Computed values

At the rev-vdW-DF2 level, a sheet of MgSn3O4 in I4mm (1 layer) (remark: doubtful) shows a CBM depth below vacuum of 2.67 eV.
According to HSE06, a (010) slab of Ag2SiTe3 in Cmc21, No. 36 (d_slab = 11.4 Å) has a computed lowest direct band-gap energy E_dir of 1.597 eV.
At the GGA-PBEsol level, a neutral In vacancy in Fe3In in P63/mmc (24-atom cell, In-rich) shows an E_form of 2.82 eV.
According to r²SCAN, the (110) surface of TiMo3 in Fm-3m (4.4 Å film) (remark: doubtful) has an electronic density of states near the Fermi level (within about 0.2 eV) of 1.047 states/eV per atom.
At the LDA level, GeOSc in P4/nmm, No. 129 shows an electronic density of states near the Fermi level (within about 0.4 eV) of 0.202 states/eV per atom.
At the HSE06 level, a (100) slab of Ti-In-Sn compound Ti5In2Sn in I4/mmm, No. 139 (d_slab = 4.1 Å) shows an electronic density of states near the Fermi level (within about 0.2 eV) of 0.698 states/eV per atom.
At the HSE06 level, the Rb-Mg-Bi compound RbMgBi in P4/nmm, No. 129 shows a computed band gap of 0.88 eV.
According to PBEsol+D3(BJ), AsB3PSb in Cm, No. 8 has a me* of 0.28 m₀.
According to GGA-PBEsol, a (100) slab of erbium manganese silicide ErMn2Si2 in I4/mmm, No. 139 (d_slab = 5.7 Å) has a mean nearest-neighbour distance of 2.441 Å, a height difference between the highest and lowest nuclei in the film of 3.876 Å and a shortest interatomic distance of 2.292 Å.
At the PET-OMAD-S+D3(BJ) (machine-learned potential) level, a neutral As-on-Al antisite (next to 4 As) in In3Al3P2As4 in C222 (24-atom cell, from the pure elements) shows an E_form of 2.16 eV.
At the GGA-PBEsol level, CMn2Sc2Si2 in I4/mmm, No. 139 shows a frequency of the lowest Γ-point optical mode (negative values denote imaginary frequencies) of 104.8 cm^-1.
At the GGA-PBEsol level, C8Si7W in Pm, No. 6 shows an electronic density of states near the Fermi level (within about 0.4 eV) of 0.173 states/eV per atom.
At the r²SCAN level, a neutral copper vacancy in a sheet of copper molybdenum chloride Cu2MoCl6 (36-atom supercell, referenced to the pure elements) shows an E_form of 0.53 eV.
At the BEEF-vdW level, a (100) slab of As4Ga5N in Imm2, No. 44 (d_slab = 5.8 Å) (remark: doubtful: it includes the strain energy of another functional's geometry) shows a surface energy per unit area of 0.57 J m⁻².
At the PBEsol+D3(BJ) level, a (110) slab of As2SiSr in I-42d, No. 122 (d_slab = 5.0 Å) shows a CBM depth below vacuum of 3.18 eV.
According to HSE06, a sheet of Hf3S3Se2Te has a computed largest spacing between adjacent energy levels near the Fermi level of 1.286 eV and a computed electronic gap between occupied and empty levels of 1.286 eV.